DFT results

Calculations on InTlF<sub>6</sub> (R-3) (at the lattice parameters of InRhF<sub>6</sub>) with hybrid DFT (HSE06) yield a theoretical smallest valence-to-conduction band gap at the same k-point of 4.904 eV.

Calculations on AuRhGeS<sub>4</sub> (Imma) (biaxial ε<sub>∥</sub> = -0.75%, (100) plane) with DFT (PBEsol) yield a theoretical smallest valence-to-conduction band gap at the same k-point of 0.687 eV.

Calculations on C6F15P (R-3) (at 4.5 GPa) with rVV10 yield a theoretical smallest valence-to-conduction band gap at the same k-point of 4.520 eV.

Calculations on CsTlHg<sub>2</sub>Sb<sub>2</sub> (P-3m1) with r²SCANh yield a theoretical smallest valence-to-conduction band gap at the same k-point of 0.193 eV.

With GW (G0W0@HSE06), we obtain for TlGaF<sub>6</sub> (R-3) a theoretical smallest valence-to-conduction band gap at the same k-point of 6.872 eV.

With vdW-DF-cx, we obtain for Ag<sub>2</sub>SiO<sub>3</sub> (P2<sub>1</sub>2<sub>1</sub>2<sub>1</sub>) a theoretical smallest valence-to-conduction band gap at the same k-point of 0.705 eV.

Calculations on ordered Mg<sub>0.5</sub>Hg<sub>0.5</sub>Te (Pmn2<sub>1</sub>) with PBEsol+D3 yield a theoretical smallest valence-to-conduction band gap at the same k-point of 0.703 eV.

With GW (G0W0@r²SCAN), we obtain for ordered Sn<sub>0.5</sub>Si<sub>2.5</sub>N<sub>4</sub> (Pm) ([010], [001] shear strain component = +6.75%) a theoretical smallest valence-to-conduction band gap at the same k-point of 5.235 eV and a median photon energy hν for optical transitions of 11.55 eV.

With hybrid DFT (HSE06), we obtain for Cs<sub>2</sub>GeI<sub>4</sub> (I4/mmm) a theoretical smallest valence-to-conduction band gap at the same k-point of 1.244 eV.

With hybrid DFT (HSE06), we obtain for chalcopyrite CuGaSe<sub>2</sub> (I-42d) (biaxial ε<sub>∥</sub> = +1.6%, (110) plane) a theoretical smallest valence-to-conduction band gap at the same k-point of 1.342 eV, a median photon energy hν for optical transitions of 5.759 eV, a strain energy of 4.466 meV/atom and an average in-plane stress (σ<sub>xx</sub> + σ<sub>yy</sub>)/2 (tensile > 0) of 1.889 GPa. Experimentally, unstrained CuGaSe2 (chalcopyrite, I-42d) has a band gap of 1.68 eV.

With r²SCAN-L, we obtain for Sc<sub>2</sub>In<sub>3</sub>Ga<sub>2</sub>N<sub>7</sub> (I4mm) a theoretical smallest valence-to-conduction band gap at the same k-point of 0.818 eV.

With HSEsol, we obtain for K4Cd4As2BiSb (I4mm) (-1.2% biaxial strain in the (110) plane) a theoretical smallest valence-to-conduction band gap at the same k-point of 0.488 eV.